crystal, space group, system, functional, remark, result
"t-ZrO2 (112) slab in vacuum (P42/nmc, 8 cation layers)", -, "1 adsorbed HCl per face per 37 Å² surface unit cell, indices based on a 3.6 × 3.6 × 5.2 Å unit cell", r²SCAN on r²SCAN+rVV10 geometries, not checked against measurements; it may have no barrier to the lower form; only metastable, "surface energy σ (mean of both faces, relative to the crystal and free HCl at 0 K) 0.59 J m-2; excess energy over the bulk monoclinic (P21/c) polymorph and free HCl molecules at 0 K 251.5 meV per cation; energy of adsorption on the initially bare film, per HCl (negative when energetically favoured) -2.578 eV"
free-standing wurtzite (P6_3mc) AlN(11-20) slab with 3 cation layers, -, uncovered surfaces, HSE06 on r²SCAN+rVV10 geometries, not checked against measurements, surface energy σ (mean of both faces) 2.54 J m-2; total energy with respect to the bulk wurtzite structure (space group P63mc) 1408.7 meV per cation; vacuum-level difference ΔE_vac between the two sides (absolute value) 0.00 eV
a free-standing (010) film of 6 cation layers cut from antipolar orthorhombic (Pbca) Hf0.5Zr0.5O2, -, "indexed on a 10.0 × 5.2 × 5.1 Å cell, Hf and Zr in alternate planes, with 2 H2O taken up on each face per 51 Å² cell", r²SCAN on r²SCAN+rVV10 geometries, the same calculation in r2SCAN+rVV10 missed its lab check, "surface energy σ (mean of both faces, relative to the crystal and free H2O at 0 K) 0.42 J m-2; energy of adsorption on the initially bare film, per H2O (negative when energetically favoured) -2.227 eV"
WSi2, I4/mmm, "(1 1 2)-oriented surface, outer planes as cut: Si/Si/W/Si at depths of 0.0/0.7/1.3/2.0 Å, axes: 3.2 × 3.2 × 7.9 Å", optB88-vdW//rev-vdW-DF2, not checked against measurements, surface energy σ (at mid-range chemical potentials) 2.06 J m-2
"m-HfO2 (111) slab in vacuum (P21/c, 8 cation layers)", -, 4 O replaced by 2 F apiece on each surface per 49 Å² cell, one-shot HSE06 on r²SCAN+rVV10 orbitals and geometries, not checked against measurements, "surface energy σ (mean of both faces, relative to the crystal and free HF and H2O at 0 K) -0.67 J m-2; formation energy relative to bulk monoclinic P21/c and gas-phase HF and H2O at 0 K -127.5 meV per cation; oxygen-to-fluorine substitution energy of the bare film per O replaced by 2 F (reactant HF, byproduct H2O, negative if favorable) -1.534 eV; ionisation energy change ΔIE from the bare film (bulk band-edge reference, two-face average) 2.56 eV"
Al3Ni2, P-3m1, "(01-11)-oriented surface, outer planes as cut: Al/Ni/Al/Al at depths of 0.0/0.5/0.9/1.9 Å, axes: 4.0 × 4.0 × 4.9 Å", rev-vdW-DF2, not checked against measurements, surface energy σ (at mid-range chemical potentials) 2.20 J m-2; surface energy σ (Al-poor limit) 2.27 J m-2; surface energy σ (Al-rich limit) 2.13 J m-2
"free-standing TiO2(110) thin film (rutile, P42/mnm, 6 cation layers)", -, "pristine surface, (2×1) cell", PBEsol on r²SCAN+rVV10 geometries, not checked against measurements, surface energy σ (mean of both faces) 0.55 J m-2; vacuum-level difference ΔE_vac between the two sides (absolute value) 0.00 eV
AlPd, P2_13, "(1 1 0)-oriented surface, outer planes as cut: Pd/Pd/AlPd/Al at depths of 0.0/0.3/1.0/1.7 Å", optB88-vdW//rev-vdW-DF2, not checked against measurements, surface energy σ (at mid-range chemical potentials) 1.95 J m-2
CoSi, P2_13, "(1 1 0)-oriented surface, outer planes as cut: Si/Si/CoSi/Co at depths of 0.0/0.4/1.0/1.6 Å", optB88-vdW//rev-vdW-DF2, not checked against measurements, surface energy σ (at mid-range chemical potentials) 2.15 J m-2
6-cation-layer free-standing (100) slab of NaCl-type GaN (Fm-3m), -, uncovered surfaces, r²SCAN+rVV10, not checked against measurements, surface energy σ (mean of both faces) 1.40 J m-2; total energy with respect to the bulk wurtzite structure (space group P63mc) 1127.0 meV per cation; energy of the crystal that it was cut from relative to the bulk wurtzite (P63mc) phase 867.8 meV per cation; vacuum-level difference ΔE_vac between the two sides (absolute value) 0.00 eV
MoSi2, I4/mmm, "(1 0 2)-oriented surface, outer planes as cut: Mo/Si/Si/Mo at depths of 0.0/0.4/0.8/1.2 Å, axes: 3.2 × 3.2 × 7.9 Å", r²SCAN+rVV10//rev-vdW-DF2, not checked against measurements, surface energy σ (at mid-range chemical potentials) 3.35 J m-2
TaSi2, P6_422, "(10-12)-oriented surface, outer planes as cut: TaSi/Si/Si/Si at depths of 0.0/0.4/0.8/0.9 Å", rev-vdW-DF2, not checked against measurements, surface energy σ (at mid-range chemical potentials) 2.70 J m-2; surface energy σ (Si-poor limit) 2.75 J m-2; surface energy σ (Si-rich limit) 2.66 J m-2
free-standing (100) film of 3 cation layers cut from body-centred tetragonal (P42/mnm) ZnO, -, "indexed with a = 5.5 Å, b = 5.5 Å, c = 3.3 Å, no adsorbates", LDA on r²SCAN+rVV10 geometries, not checked against measurements, surface energy σ (mean of both faces) 0.76 J m-2; total energy with respect to the bulk wurtzite structure (space group P63mc) 357.2 meV per cation; energy of the crystal that it was cut from relative to the bulk wurtzite (P63mc) phase 73.0 meV per cation; vacuum-level difference ΔE_vac between the two sides (absolute value) 0.00 eV
Ni2Si, Pnma, "(011) surface, outer planes as cut: Ni2/Ni2/Si2/Si2 at depths of 0.0/0.9/1.0/1.9 Å, axes: 5.0 × 3.7 × 7.0 Å", optB88-vdW//rev-vdW-DF2, not checked against measurements, surface energy σ 2.22 J m-2
Al5W, P6_322, "(10-11)-oriented surface, outer planes as cut: Al/Al/Al/Al at depths of 0.0/0.3/0.6/1.0 Å, number 2 by rising energy of 3 such terminations, which differ deeper down", rev-vdW-DF2, not checked against measurements, surface energy σ (at mid-range chemical potentials) 1.59 J m-2; surface energy σ (Al-poor limit) 1.58 J m-2; surface energy σ (Al-rich limit) 1.60 J m-2
PtAl2, Fm-3m, "(111) surface, outer planes as cut: Al/Pt/Al/Al at depths of 0.0/0.9/1.7/3.4 Å", RPBE//rev-vdW-DF2, not checked against measurements, surface energy σ 1.07 J m-2